{"compound": "dissociation of adsorbed CH3OH to adsorbed CH3 and OH on the Ru(10-15) surface with CO preadsorbed at a coverage of 8.9 nm⁻²", "system": "1.35 nm² surface supercell", "method": "optB88-vdW//rev-vdW-DF2", "remark": "not checked against measurements; the layer rearranges into a higher form than its reference, and a lower one may exist; the search may have missed a lower arrangement of the layer", "energy change of the surface reaction, each species adsorbed on its own [eV]": -0.29}
{"compound": "Rh(PF3)* → Rh* + PF3* on the Rh(100) surface", "method": "r²SCAN+rVV10//rev-vdW-DF2", "remark": "this method puts whole depositions too far uphill; a ligand is bound by another atom than usual", "energy change of the surface reaction, each species adsorbed on its own [eV]": -0.06}
{"compound": "LaAlO3 (amorphous)", "system": "reaction Al-O + CH3OH → Al-OCH3 + H-O of one molecule with one Al-O bond, at a 1.72 Å scissile bond chosen as representative, where the attacked aluminum has 4 O ligands and the leaving oxygen binds 1 Al and 2 La at 127° and 127° to the bond", "method": "r²SCAN on r²SCAN+rVV10 geometries", "remark": "the same calculation in r2SCAN+rVV10 missed its lab check on reaction energies; a learned potential made the glass; other bonds change too; the search is unsure in glasses with a metal; the molecule splits at another bond first; the attacked bond doesn't fully break", "net reaction energy E_rxn (reference: molecule in vacuum and empty glass matrix, negative values favorable) [eV]": 2.49}
{"compound": "Re(0001) with 5.7 Cl per nm² on its terrace", "system": "etch step *ReO3 + *Cl → ReO3Cl(g) (the Re is an adatom, and takes Cl from the terrace), 1.05 nm² cell", "method": "RPBE//r²SCAN+rVV10", "remark": "not checked against measurements", "ΔE_r for forming the separated products [eV]": 1.64, "reaction energy with the products still adsorbed [eV]": 0.69, "energy change on desorption of the gaseous product [eV]": 0.95, "E(adsorbed product, lowest form found) − E(reactant state) [eV]": 0.33, "desorption energy of the gaseous product from its lowest adsorbed form found [eV]": 1.30}
{"compound": "elementary step *SiHI2 → *SiI2 + *H on tetragonal-phase MoSi2(110) with mixed Mo/Si termination", "method": "optB88-vdW//rev-vdW-DF2", "remark": "not checked against measurements", "energy change of the surface reaction, each species adsorbed on its own [eV]": 0.26}
{"compound": "amorphous La2Si2O7", "system": "reaction Si-O + NH3 → Si-NH2 + H-O of one molecule with one Si-O bond, mean over 2 typical bonds", "method": "rev-vdW-DF2 on r²SCAN+rVV10 geometries", "remark": "the same calculation in r2SCAN+rVV10 missed its lab check on reaction energies; a learned potential made the glass; the search is unsure in glasses with a metal; at some sites the attacked bond doesn't fully break; at some sites it includes a lasting rearrangement of the glass", "net reaction energy E_rxn (reference: molecule in vacuum and empty glass matrix, negative values favorable) [eV]": 1.01}
{"compound": "otherwise H-covered Ge(001)-2×1", "system": "reaction F* + H* → HF(g) (recombinative desorption) at the two atoms of one dimer (Ge-F and Ge-H), 2.56 nm² cell", "method": "RPBE//r²SCAN+rVV10", "remark": "not checked against measurements", "ΔE to the non-interacting products (reaction energy) [eV]": 1.19, "ΔE_r to the adsorbed product state, prior to desorption [eV]": 1.14, "ΔE_des of the gaseous product [eV]": 0.05}
{"compound": "GeSe (amorphous)", "system": "reaction Ge-Ge + H2 → Ge-H + H-Ge of one molecule with one Ge-Ge bond, lowest among the bonds of this kind examined", "method": "rev-vdW-DF2 on r²SCAN+rVV10 geometries", "remark": "the same calculation in r2SCAN+rVV10 missed its lab check on reaction energies; a learned potential made the glass", "net reaction energy E_rxn (reference: molecule in vacuum and empty glass matrix, negative values favorable) [eV]": 0.40}
{"compound": "reaction TaCp2* → Ta(Cp)* + (Cp)* on N-terminated ε-TaN(10-11)", "method": "rev-vdW-DF2", "remark": "this method puts whole depositions too far uphill", "energy change of the surface reaction, each species adsorbed on its own [eV]": -0.14}
{"compound": "reaction Ni(CH3N(CH3)CH2CHN(CH3)CH3)* → Ni* + CH3N(CH3)CH2CHN(CH3)CH3* on Ni/Si-terminated NiSi(010) (axes b < a < c)", "method": "rev-vdW-DF2", "remark": "this method puts whole depositions too far uphill", "energy change of the surface reaction, each species adsorbed on its own [eV]": 0.02}
{"compound": "α-AlF3(01-12) at the pentacoordinated surface site", "system": "ligand transfer F* + SiCl3(CH3) → Cl* + SiFCl2(CH3), which hands Cl to a top Al atom (originally bonded to 5 F), surface unit cell of 1.92 nm²", "method": "ωB97M-V//r²SCAN+rVV10", "remark": "not checked against measurements; the ligand ends on another atom", "reaction energy ΔE = E(separated products) − E(separated reactants) [eV]": -0.19, "energy change on desorption of the gaseous product [eV]": 0.64}
{"compound": "the reaction Al(Me-amd)Cl* → AlCl* + Me-amd* on Al/Ru-terminated RuAl(110)", "system": "Me-amd: N,N'-dimethylacetamidinate", "method": "r²SCAN+rVV10//rev-vdW-DF2", "remark": "this method puts whole depositions too far uphill; the slab's lower magnetic state isn't used", "energy change of the surface reaction, each species adsorbed on its own [eV]": 0.07}
{"compound": "CF3C(O)2CC(CF3)O(a) → CC(CF3)O(a) + CF3C(O)O(a) on the iridium (100) surface", "method": "r²SCAN+rVV10//rev-vdW-DF2", "remark": "not checked against measurements", "energy change of the surface reaction, each species adsorbed on its own [eV]": -0.47}
{"compound": "forward step from cyclo[CH2CH2CH2CH2CH2CH2CH2CH2]* to cyclo[CH2CH2CH2CH2CH2CH2CH2CH]* + H* on the Al/Cu-terminated (101) surface of θ-CuAl2", "method": "optB88-vdW//rev-vdW-DF2", "remark": "not checked against measurements", "energy change of the surface reaction, each species adsorbed on its own [eV]": 0.22}
{"compound": "the reaction CHNH2* → NH2* + CH* on Si-terminated Mo5Si3(110)", "method": "RPBE//rev-vdW-DF2", "remark": "not checked against measurements", "energy change of the surface reaction, each species adsorbed on its own [eV]": -0.99}
{"compound": "dissociation of adsorbed CH3CH2CH2C into adsorbed CH3CH2CHC and H on Si/Ti-terminated C54 TiSi2(131) (a < b < c setting)", "method": "optB88-vdW//rev-vdW-DF2", "remark": "not checked against measurements", "energy change of the surface reaction, each species adsorbed on its own [eV]": 0.19}